First-principles data

Calculations on a (101) slab of HfSnS3 (#62) with r²SCAN+rVV10 yield a surface energy of 0.28 J/m2.
With r²SCAN+rVV10, we obtain for the (11-20) surface of wurtsalt ZnZrN2 (P3m1) (atoms: as cut) a semilocal ionisation energy of 4.69 eV and a semilocal electron affinity of 2.17 eV.
Calculations on Li12MgTa4O17 (#87) with HSE06 yield a calculated band gap of 4.26 eV.
With r2SCAN, we obtain for Mg2ThN2 (#164) a bulk modulus of 132 GPa.
With r²SCAN, we obtain for zinc-doped AlSb with a dopant concentration of 10^18.9 cm⁻³, grown at 525 °C with anion share 0.5 and a hydrogen partial pressure of 10^−2.5 bar a log10 of the holes per cm³ of 18.90, a log10 of the solubility per cm³ of 19.99 and a supersaturation of -0.380 eV.
Calculations on the (0001) surface of HgTa2O6 (P-31m) (another cut) with r²SCAN+rVV10 (remark: may be polar) yield a surface energy of 1.40 J/m2.
Calculations on CaAlSnH (#156) with r²SCAN+rVV10 yield a density of 3.80 g/cm³ and a cohesive energy of 3.40 eV/atom.
Calculations on ThPt5 (#191) with r²SCAN+rVV10 yield a density of 18.33 g/cm³, an energy above competing phases of -35 meV/atom, a cohesive energy of 7.01 eV/atom and a states at Fermi level of 0.76 per eV per atom.
With learned potential, on a structure that it relaxed and DFT didn't, we obtain for a (001) slab of Zr3Co2RuSb3 (#119) an adsorption energy of C by a learned potential, on a structure that it relaxed and DFT didn't of 3.01 eV, an adsorption energy of CH3 by a learned potential, on a structure that it relaxed and DFT didn't of 0.09 eV and an adsorption energy of C less that of CH3 by a learned potential, on a structure that it relaxed and DFT didn't of 2.92 eV.
Calculations on BeAl3As3I2 (#20) with HSE06+D3 yield a formation energy of -0.54 eV/atom.
With r2SCAN, we obtain for BeCo2O4 (Fd-3m) a magnetic moment of 0.00 μB/atom.
Calculations on ReTeSe (F-43m) with HSE06 yield a calculated least direct gap of 1.12 eV.